* NaSb(CO₃)(SO₄) (P2₁): DFT-r2SCAN magnitude of the S quadrupole coupling constant 4.49 MHz, S NQR frequency ν_NQR (highest line) 2.28 MHz
* Ba2CuMn2F14 (C2/c): r2SCAN+U magnitude of the Cu quadrupole coupling constant 87.3 MHz, Cu NQR frequency ν_NQR (highest line) 47.2 MHz, Vzz at the Mn nucleus 3.08 ×10²¹ V/m², asymmetry parameter of the electric field gradient at Mn 0.30, magnitude of the Mn quadrupole coupling constant 24.6 MHz, Mn NQR frequency ν_NQR (highest line) 7.24 MHz
* Sr₂Ir₄Ge₃As (P4̄m2): DFT-r2SCAN magnitude of the As quadrupole coupling constant 57.4 MHz, As NQR frequency ν_NQR (highest line) 28.7 MHz
* PdCu₂Zn (I4̄m2): DFT-r2SCAN magnitude of the Zn quadrupole coupling constant 4.88 MHz, Zn NQR frequency ν_NQR (highest line) 1.46 MHz
* hexagonal NbB₂: DFT-r2SCAN magnitude of the B quadrupole coupling constant 0.080 MHz, B NQR frequency ν_NQR (highest line) 0.040 MHz
* Li₄BiNiO₆ (C2): r2SCAN+U magnitude of the Ni quadrupole coupling constant 31.6 MHz, Ni NQR frequency ν_NQR (highest line) 15.8 MHz
* Cs₂Pd₃S₄ (Fmmm): r2SCAN+rVV10 magnitude of the S quadrupole coupling constant 2.78 MHz, S NQR frequency ν_NQR (highest line) 1.41 MHz
* Ni₂HfSi (P6₃/mmc): DFT-r2SCAN magnitude of the Hf quadrupole coupling constant 1029 MHz, Hf NQR frequency ν_NQR (highest line) 221 MHz, Vzz at the Si nucleus 4.36 ×10²¹ V/m², asymmetry parameter of the electric field gradient at Si 0.00